Simulation summary

At the detailed balance with unit sticking on r²SCAN+rVV10//rev-vdW-DF2 level, HCl on Al/Rh-terminated RhAl(110) (remark: the same calculation in rev-vdW-DF2 missed its lab check on binding energies; some starts fell apart, so it may be short-lived) shows a lg(k_des/s⁻¹) at T = 200 °C of 11.2, a lg(k_des/s⁻¹) at T = 300 °C of 11.6 and a lg(k_des/s⁻¹) at T = 400 °C of 11.8.
At the detailed balance with unit sticking on rev-vdW-DF2 level, SiHCl3* on Rh(111) (remark: this method missed its lab check on binding energies; some starts fell apart, so it may be short-lived) shows a lg(k_des/s⁻¹) at T = 200 °C of 10.7, a lg(k_des/s⁻¹) at T = 300 °C of 11.5 and a lg(k_des/s⁻¹) at T = 400 °C of 12.0.
According to detailed balance with unit sticking on optB88-vdW//rev-vdW-DF2, Ru(C6H6)(tmm) adsorbed on Ru(0001) (tmm: trimethylenemethane) (remark: the same calculation in rev-vdW-DF2 missed its lab check on binding energies) has a lg(k_des/s⁻¹) at T = 200 °C of -0.8, a lg(k_des/s⁻¹) at T = 300 °C of 2.2 and a lg(k_des/s⁻¹) at T = 400 °C of 4.3.
At the detailed balance with unit sticking on rev-vdW-DF2 level, CH2CHCHCO* on Ir(211) (remark: this method missed its lab check on binding energies) shows a lg(k_des/s⁻¹) at T = 200 °C of -18.6, a lg(k_des/s⁻¹) at T = 300 °C of -12.1 and a lg(k_des/s⁻¹) at T = 400 °C of -7.6.
According to detailed balance with unit sticking on r²SCAN+rVV10//rev-vdW-DF2, SiF2(CH3)2* on Mo(110) (remark: the same calculation in rev-vdW-DF2 missed its lab check on binding energies) has a lg(k_des/s⁻¹) at T = 200 °C of 10.1, a lg(k_des/s⁻¹) at T = 300 °C of 11.0 and a lg(k_des/s⁻¹) at T = 400 °C of 11.6.
According to detailed balance with unit sticking on r²SCAN+rVV10//rev-vdW-DF2, SiHI3 adsorbed on Si-terminated C49-TiSi2(021) (axes a < c < b) (remark: the same calculation in rev-vdW-DF2 missed its lab check on binding energies) has a lg(k_des/s⁻¹) at T = 200 °C of 11.8, a lg(k_des/s⁻¹) at T = 300 °C of 12.6 and a lg(k_des/s⁻¹) at T = 400 °C of 13.2.
At the detailed balance with unit sticking on rev-vdW-DF2 level, CH3Cl adsorbate on the silicon-terminated (112) face of tetragonal-phase MoSi2 (remark: this method missed its lab check on binding energies) shows a lg(k_des/s⁻¹) at T = 200 °C of 11.1, a lg(k_des/s⁻¹) at T = 300 °C of 11.5 and a lg(k_des/s⁻¹) at T = 400 °C of 11.9.
According to detailed balance with unit sticking on RPBE//rev-vdW-DF2, WOBr2* on W(110) (remark: the same calculation in rev-vdW-DF2 missed its lab check on binding energies; some starts fell apart, so it may be short-lived) has a lg(k_des/s⁻¹) at T = 200 °C of -18.2, a lg(k_des/s⁻¹) at T = 300 °C of -11.8 and a lg(k_des/s⁻¹) at T = 400 °C of -7.3.
At the detailed balance with unit sticking on r²SCAN+rVV10//rev-vdW-DF2 level, CH3C(CH3)O* on Al-terminated Al3Ti(110) (remark: the same calculation in rev-vdW-DF2 missed its lab check on binding energies) shows a lg(k_des/s⁻¹) at T = 200 °C of 6.0, a lg(k_des/s⁻¹) at T = 300 °C of 8.2 and a lg(k_des/s⁻¹) at T = 400 °C of 9.7.
According to detailed balance with unit sticking on RPBE//rev-vdW-DF2, SiI2 on Co/Si-terminated CoSi2(110) (remark: the same calculation in rev-vdW-DF2 missed its lab check on binding energies; an adsorbate has partly split) has a lg(k_des/s⁻¹) at T = 200 °C of 0.3, a lg(k_des/s⁻¹) at T = 300 °C of 3.2 and a lg(k_des/s⁻¹) at T = 400 °C of 5.2.
At the detailed balance with unit sticking on r²SCAN+rVV10//rev-vdW-DF2 level, Cu(P(CH3)3)Cp adsorbed on Cu(111) (remark: the same calculation in rev-vdW-DF2 missed its lab check on binding energies) shows a lg(k_des/s⁻¹) at T = 200 °C of 1.8, a lg(k_des/s⁻¹) at T = 300 °C of 4.5 and a lg(k_des/s⁻¹) at T = 400 °C of 6.4.
According to detailed balance with unit sticking on rev-vdW-DF2, HF adsorbed on Ru/Si-terminated CsCl-type RuSi(110) (remark: this method missed its lab check on binding energies) has a lg(k_des/s⁻¹) at T = 200 °C of 11.7, a lg(k_des/s⁻¹) at T = 300 °C of 11.9 and a lg(k_des/s⁻¹) at T = 400 °C of 12.0.
According to detailed balance with unit sticking on r²SCAN+rVV10//rev-vdW-DF2, AlH(CH3)Br on the γ-TiAl(110) surface terminated by Al (remark: the same calculation in rev-vdW-DF2 missed its lab check on binding energies; some starts fell apart, so it may be short-lived; the slab's lower magnetic state isn't used) has a lg(k_des/s⁻¹) at T = 200 °C of -3.3, a lg(k_des/s⁻¹) at T = 300 °C of 0.3 and a lg(k_des/s⁻¹) at T = 400 °C of 2.8.
At the detailed balance with unit sticking on rev-vdW-DF2 level, PF3 on Al/Ni-terminated NiAl(110) (remark: this method missed its lab check on binding energies) shows a lg(k_des/s⁻¹) at T = 200 °C of 6.4, a lg(k_des/s⁻¹) at T = 300 °C of 8.1 and a lg(k_des/s⁻¹) at T = 400 °C of 9.2.
According to detailed balance with unit sticking on optB88-vdW//rev-vdW-DF2, SiH2Cl2 on Ni-terminated δ-Ni2Si(100), axes b < a < c (remark: the same calculation in rev-vdW-DF2 missed its lab check on binding energies) has a lg(k_des/s⁻¹) at T = 200 °C of -1.4, a lg(k_des/s⁻¹) at T = 300 °C of 1.7 and a lg(k_des/s⁻¹) at T = 400 °C of 3.9.
According to detailed balance with unit sticking on rev-vdW-DF2, CH3* on Al-terminated RuAl(100) (remark: this method missed its lab check on binding energies) has a lg(k_des/s⁻¹) at T = 200 °C of -8.4, a lg(k_des/s⁻¹) at T = 300 °C of -4.3 and a lg(k_des/s⁻¹) at T = 400 °C of -1.4.
According to detailed balance with unit sticking on rev-vdW-DF2, adsorbed CH2NH on ε-TaN(10-11) (N termination) (remark: this method missed its lab check on binding energies) has a lg(k_des/s⁻¹) at T = 200 °C of -16.9, a lg(k_des/s⁻¹) at T = 300 °C of -10.9 and a lg(k_des/s⁻¹) at T = 400 °C of -6.6.
At the detailed balance with unit sticking on r²SCAN+rVV10//rev-vdW-DF2 level, SiCl3I adsorbed on RhSi(011) (MnP type, b < a < c setting) with Si termination (remark: the same calculation in rev-vdW-DF2 missed its lab check on binding energies) shows a lg(k_des/s⁻¹) at T = 200 °C of 9.7, a lg(k_des/s⁻¹) at T = 300 °C of 10.8 and a lg(k_des/s⁻¹) at T = 400 °C of 11.5.
According to detailed balance with unit sticking on r²SCAN+rVV10//rev-vdW-DF2, H2O* on Ni(111) (remark: the same calculation in rev-vdW-DF2 missed its lab check on binding energies) has a lg(k_des/s⁻¹) at T = 200 °C of 9.0, a lg(k_des/s⁻¹) at T = 300 °C of 9.9 and a lg(k_des/s⁻¹) at T = 400 °C of 10.5.
At the detailed balance with unit sticking on rev-vdW-DF2 level, SiH3I adsorbed on the NiSi (010) facet terminated by nickel and silicon (b axis shortest, c axis longest) (remark: this method missed its lab check on binding energies; some starts fell apart, so it may be short-lived) shows a lg(k_des/s⁻¹) at T = 200 °C of 4.6, a lg(k_des/s⁻¹) at T = 300 °C of 6.7 and a lg(k_des/s⁻¹) at T = 400 °C of 8.2.
At the detailed balance with unit sticking on optB88-vdW//rev-vdW-DF2 level, SiHBr3* on Si-terminated TaSi2(10-12) (remark: the same calculation in rev-vdW-DF2 missed its lab check on binding energies) shows a lg(k_des/s⁻¹) at T = 200 °C of 10.9, a lg(k_des/s⁻¹) at T = 300 °C of 11.8 and a lg(k_des/s⁻¹) at T = 400 °C of 12.4.
According to detailed balance with unit sticking on r²SCAN+rVV10//rev-vdW-DF2, CH2CCHCCH adspecies on the Al termination of CuAl2(001) (theta phase) (remark: the same calculation in rev-vdW-DF2 missed its lab check on binding energies) has a lg(k_des/s⁻¹) at T = 200 °C of -18.3, a lg(k_des/s⁻¹) at T = 300 °C of -11.6 and a lg(k_des/s⁻¹) at T = 400 °C of -6.9.
At the detailed balance with unit sticking on optB88-vdW//rev-vdW-DF2 level, Si3H8/TiSi(210) (Si termination, lattice parameters b < c < a) (remark: the same calculation in rev-vdW-DF2 missed its lab check on binding energies; an adsorbate has partly split) shows a lg(k_des/s⁻¹) at T = 200 °C of -3.5, a lg(k_des/s⁻¹) at T = 300 °C of 0.5 and a lg(k_des/s⁻¹) at T = 400 °C of 3.3.
According to detailed balance with unit sticking on optB88-vdW//rev-vdW-DF2, MoOI2* on Si-terminated Mo5Si3(110) (remark: the same calculation in rev-vdW-DF2 missed its lab check on binding energies) has a lg(k_des/s⁻¹) at T = 200 °C of -28.9, a lg(k_des/s⁻¹) at T = 300 °C of -20.4 and a lg(k_des/s⁻¹) at T = 400 °C of -14.5.